{"compound": "otherwise H-terminated diamond (110) surface", "system": "reaction C2H2(g) → C2H2* (addition to dangling bonds; one C atom bonds to each site) at two top atoms that face each other across a trough (bare C and bare C), 1.07 nm² slab cell", "method": "r²SCAN+rVV10", "C-C distance at the transition state (a bond that the reaction forms, shorter of two) [Å]": 2.29, "C-C distance at the transition state (a bond that the reaction forms, longer of two) [Å]": 2.96, "νi(TS), lower bound [cm⁻¹]": 344}